Computed values

1. Ga12CuY3 (space group #123): r²SCAN nearest neighbours (Cu–Ga) 2.72 Å, nearest neighbours (Ga–Ga) 2.72 Å, nearest neighbours (Y–Ga) 2.95 Å
2. Nb4Ru5Ir (space group P-1): r²SCAN nearest neighbours (Nb–Ru) 2.64 Å, nearest neighbours (Nb–Ir) 2.67 Å
3. AuPtZr (space group #63): r²SCAN nearest neighbours (Zr–Pt) 2.80 Å, nearest neighbours (Au–Au) 2.83 Å
4. Cu2TlCs3Br8 (space group #164): r²SCAN+rVV10 nearest neighbours (Cu–Br) 2.29 Å, nearest neighbours (Tl–Br) 2.87 Å, nearest neighbours (Cs–Br) 3.42 Å
5. PuPaO4 (space group #166): r²SCAN+U nearest neighbours (Pa–O) 2.18 Å, nearest neighbours (Pu–O) 2.44 Å
6. CsBr2Cl4 (space group I-42d): r²SCAN+rVV10 nearest neighbours (Br–Cl) 2.36 Å, nearest neighbours (Cs–Cl) 3.47 Å
7. C26H40FeN2O2 (space group #2): r²SCAN+rVV10 nearest neighbours (H–C) 1.08 Å, nearest neighbours (C–O) 1.24 Å, nearest neighbours (N–C) 1.36 Å, nearest neighbours (C–C) 1.42 Å, nearest neighbours (Fe–C) 2.03 Å
8. Fr3Ru2O8 (space group R-3m): r²SCAN nearest neighbours (Ru–O) 1.74 Å, nearest neighbours (Fr–O) 3.13 Å